Formula  Case  Theory  Remark  Result
gaseous TiCpF  name: (cyclopentadienyl)fluorotitanium  CCSD(T)//ωB97X-D3(BJ)  not checked against measurements; a ground state's spin is unsure  adiabatic electron affinity 0.39 eV; vertical detachment energy of the anion 0.41 eV
gaseous BMe(NEtMe)  name: (ethylmethylamido)(methyl)boron  r2SCAN-D4//ωB97X-D3(BJ)  not checked against measurements; more diffuse functions might bind the anion more; the ion is at best metastable  adiabatic electron affinity -0.27 eV; vertical detachment energy of the anion -0.06 eV
gaseous SiMeF3  name: trifluoro(methyl)silane  r2SCAN-D4//ωB97X-D3(BJ)  this method's mean absolute error is over its lab check's limit; the ion is at best metastable  adiabatic electron affinity -0.79 eV
gaseous Zr(NH2)3(NMe2)  name: triamido(dimethylamido)zirconium  B2GP-PLYP-D3(BJ)//ωB97X-D3(BJ)  not checked against measurements; more diffuse functions might bind the anion more; the ion is at best metastable  adiabatic electron affinity -0.55 eV; vertical detachment energy of the anion 0.13 eV
gaseous CH2Ph  name: benzyl radical  r2SCAN-D4//ωB97X-D3(BJ)  this method's mean absolute error is over its lab check's limit  adiabatic electron affinity 0.79 eV
gaseous SnMe3(NSi2H6)  name: (disilylamido)trimethyltin  ωB97M-V//ωB97X-D3(BJ)  not checked against measurements; the ion is at best metastable  adiabatic electron affinity -0.02 eV; vertical detachment energy of the anion 1.83 eV
gaseous IrO(OH)2  name: dihydroxooxoiridium  r2SCAN-D4//ωB97X-D3(BJ)  not checked against measurements; a ground state's spin is unsure  adiabatic electron affinity 1.52 eV; vertical detachment energy of the anion 2.66 eV
gaseous TaO(NH2)3  name: triamidooxotantalum  CCSD(T)//ωB97X-D3(BJ)  not checked against measurements; the ion is at best metastable; a dipole-bound anion wouldn't show in this basis  adiabatic electron affinity -0.28 eV